Calculated properties

amorphous In-Ga-O with In:Ga = 1:5, Ga atom (bonded to 4 O; to 5 O without the defect; 3.45 Å from the defect) at an O vacancy with two H 4.0 and 5.8 Å away (charge +2; as one H on metal and a hydroxyl; the missing O was bonded to 3 Ga; the metals nearest to the vacant site are Ga at 2.1 Å, Ga at 2.2 Å, Ga at 2.6 Å, Ga at 2.8 Å and Ga at 3.0 Å) by r2SCAN meta-GGA (remark: such values missed their lab check; a learned potential made the glass; includes a lasting rearrangement of the glass) → ⁷¹Ga QCC (C_Q) -19.7 MHz, electric field gradient asymmetry parameter 0.76
amorphous In-Ga-O with In:Ga = 1:2, Ga atom (bonded to 5 O; to 6 O without the defect; 2.31 Å from the defect) at an O vacancy (charge 0; the missing O was bonded to 3 Ga; nearest metals Ga at 1.6 Å, Ga at 1.7 Å, Ga at 2.3 Å, Ga at 2.9 Å and Ga at 3.1 Å) by LAK on r2SCAN geometries (remark: such values missed their lab check; a learned potential made the glass) → ⁷¹Ga QCC (C_Q) -16.3 MHz
a-InGaZnO (In:Ga:Zn = 1:4:1), Ga atom (bonded to 4 O at 1.81 to 1.90 Å) (the 3rd highest in coupling of 3 such), quenched structure 6, no defects by r2SCAN meta-GGA (remark: such values missed their lab check; a learned potential made the glass; the sign means little, as η is near 1) → ⁷¹Ga QCC (C_Q) -16.7 MHz, electric field gradient asymmetry parameter 0.94
amorphous In-Ga oxide (In:Ga = 1:1), Ga atom (bonded to 4 O; 2.70 Å from the defect) at an O vacancy (charge +2; the missing O was bonded to 3 In and 1 Ga; nearest metals In at 2.4 Å, In at 2.5 Å, Ga at 2.7 Å, In at 2.7 Å and Ga at 3.2 Å) by r2SCAN meta-GGA (remark: such values missed their lab check; a learned potential made the glass; the structure isn't a minimum in HSE06) → ⁷¹Ga QCC (C_Q) 18.3 MHz, electric field gradient asymmetry parameter 0.87
amorphous Ga-Zn-O with Ga:Zn = 5:1, Ga atom (bonded to 5 O at 1.86 to 2.00 Å), quenched structure 4, no defects by r2SCAN meta-GGA (remark: such values missed their lab check; a learned potential made the glass) → ⁷¹Ga QCC (C_Q) -14.7 MHz, electric field gradient asymmetry parameter 0.27
amorphous Ga-Zn-O with Ga:Zn = 1:1, Ga atom (bonded to 4 O at 1.84 to 1.89 Å), quenched structure 5, no defects by HSE06 on r2SCAN geometries (remark: such values missed their lab check; a learned potential made the glass) → ⁷¹Ga QCC (C_Q) 36.4 MHz
amorphous Ga-Zn oxide (Ga:Zn = 2:1), Ga atom (bonded to 4 O; 3.66 Å from the defect) at an O vacancy holding one H (charge -1; as H on metal; the missing O was bonded to 2 Ga and 1 Zn; nearest metals Ga at 1.8 Å, Ga at 1.9 Å, Ga at 3.1 Å, Ga at 3.1 Å and Zn at 3.3 Å) by r2SCAN meta-GGA (remark: such values missed their lab check; a learned potential made the glass; metals trap two of the electrons) → ⁷¹Ga QCC (C_Q) -14.4 MHz, electric field gradient asymmetry parameter 0.21
amorphous In-Ga oxide (In:Ga = 2:1), Ga atom (bonded to 4 O at 1.82 to 1.92 Å), defect-free, quenched sample 3 by r2SCAN meta-GGA (remark: such values missed their lab check; a learned potential made the glass) → ⁷¹Ga QCC (C_Q) 20.6 MHz, electric field gradient asymmetry parameter 0.24
a-InGaZnO (In:Ga:Zn = 2:3:1), Ga atom (bonded to 4 O; 2.79 Å from the defect) at interstitial H (charge -1; as a hydroxyl; nearest metals Ga at 2.4 Å, Ga at 2.8 Å, Zn at 2.8 Å, In at 2.9 Å and In at 3.1 Å) by LAK on r2SCAN geometries (remark: such values missed their lab check; a learned potential made the glass; it may ionize in a larger cell; metals trap two of the electrons, and in HSE06 such forms are almost never as stable as charge +1; includes a lasting rearrangement of the glass; the sign means little, as η is near 1) → ⁷¹Ga QCC (C_Q) 16.6 MHz
a-Ga₂O₃, Ga atom (bonded to 4 O; 3.99 Å from the defect) at an O vacancy holding two H (charge +2; as one H on metal and a hydroxyl; the missing O was bonded to 3 Ga; nearest metals Ga at 1.8 Å, Ga at 1.9 Å, Ga at 2.3 Å, Ga at 3.0 Å and Ga at 3.7 Å) by LAK on r2SCAN geometries (remark: such values missed their lab check; a learned potential made the glass; the sign means little, as η is near 1) → ⁷¹Ga QCC (C_Q) -8.2 MHz
amorphous In-Ga-O with In:Ga = 3:1, Ga atom (bonded to 6 O; 2.41 Å from the defect) at interstitial H (charge -1; as a hydroxyl; nearest metals Ga at 2.4 Å, In at 2.6 Å, In at 2.7 Å, In at 2.8 Å and In at 2.9 Å) by r2SCAN meta-GGA (remark: such values missed their lab check; a learned potential made the glass; metals trap two of the electrons, and in HSE06 such forms are almost never as stable as charge +1; includes a lasting rearrangement of the glass) → ⁷¹Ga QCC (C_Q) 19.8 MHz, electric field gradient asymmetry parameter 0.51
amorphous In-Ga-Zn oxide (In:Ga:Zn = 3:2:1), Ga atom (bonded to 5 O at 1.82 to 2.06 Å), defect-free, quenched sample 4 by r2SCAN meta-GGA (remark: such values missed their lab check; a learned potential made the glass) → ⁷¹Ga QCC (C_Q) -14.0 MHz, electric field gradient asymmetry parameter 0.69
InGaZnO₄ quenched into the amorphous state at 3 K ps⁻¹, Ga atom (bonded to 4 O; to 5 O without the defect; 2.09 Å from the defect) at an O vacancy (charge +2; the missing O was bonded to 2 Ga and 2 Zn; nearest metals Ga at 2.1 Å, Zn at 2.2 Å, Zn at 2.3 Å, Ga at 2.4 Å and In at 3.4 Å) by r2SCAN meta-GGA (remark: such values missed their lab check; a learned potential made the glass) → ⁷¹Ga QCC (C_Q) 23.5 MHz, electric field gradient asymmetry parameter 0.39
amorphous In-Ga-Zn oxide (In:Ga:Zn = 2:1:2), Ga atom (bonded to 4 O at 1.81 to 1.86 Å), defect-free, quenched sample 6 by HSE06 on r2SCAN geometries (remark: such values missed their lab check; a learned potential made the glass) → ⁷¹Ga QCC (C_Q) -12.6 MHz